| formula | system | method | remark | result |
|---|---|---|---|---|
| CHF3 adsorbed on GaN(0001), with OH on three in four of the top Ga atoms and H2O on the rest | coverage 0.95 per nm², intact | RPBE-D3//r2SCAN+rVV10 | not checked against measurements; the slab has an unscreened polarization field; the surface is metastable, as it has a lower form | adsorption energy E_ads (negative = exothermic) -0.24 eV |
| NH3 adsorbed on Ru(0001) precovered with 13.8 O per nm² | 1.02 nm² cell | optB88-vdW//rev-vdW-DF2 | the same calculation in rev-vdW-DF2 missed its lab check on clean surfaces | E_ads (negative if bound) -0.68 eV; change in adsorption energy relative to the clean surface (positive = weaker binding) 0.49 eV |
| BH3 adsorbed on Rh(211) precovered with 10.3 B per nm² | 1.07 nm² cell | r2SCAN+rVV10//rev-vdW-DF2 | the same calculation in rev-vdW-DF2 missed its lab check on clean surfaces; the slab's lower magnetic state isn't used | E_ads (negative if bound) -2.94 eV; change in adsorption energy relative to the clean surface (positive = weaker binding) 0.12 eV |
| H2* on Si-terminated NiSi2(111) precovered with 13.0 Si*/nm² | 1.15 nm² cell | optB88-vdW//rev-vdW-DF2 | the same calculation in rev-vdW-DF2 missed its lab check on clean surfaces | E_ads (negative if bound) -0.09 eV; change in adsorption energy relative to the clean surface (positive = weaker binding) -0.03 eV |
| O2 adsorbed on bare β-Si3N4(10-10) | coverage 0.76 per nm², intact | ωB97M-V//r2SCAN+rVV10 | not checked against measurements; a bond of the surface opens | adsorption energy E_ads (negative = exothermic) -3.58 eV |
| Al(CH3)3 adsorbed on Al-terminated RuAl(100) precovered with 2.5 Me-amd per nm² | 1.61 nm² cell, Me-amd: N,N'-dimethylacetamidinate | optB88-vdW//rev-vdW-DF2 | the same calculation in rev-vdW-DF2 missed its lab check on clean surfaces | E_ads (negative if bound) -1.08 eV |
| MoCl5 on fluorinated rutile TiO2(110) (5.2 terminal F and 5.2 bridging F per nm²) | coverage 0.87 per nm², intact | RPBE-D3//r2SCAN+rVV10 | not checked against measurements; the gap nearly closes, so it's sensitive to the cell and method; depends on the slab's thickness; the surface is metastable, as it has a lower form | adsorption energy E_ads (negative = exothermic) -0.64 eV |
| Si3H8 adsorbed on Si-terminated CoSi2(111) precovered with 9.0 Cl per nm² | 1.12 nm² cell | optB88-vdW//rev-vdW-DF2 | the same calculation in rev-vdW-DF2 missed its lab check on clean surfaces; the surface itself rearranges; may include a further rebuilding of the surface | E_ads (negative if bound) -0.52 eV; change in adsorption energy relative to the clean surface (positive = weaker binding) 0.11 eV |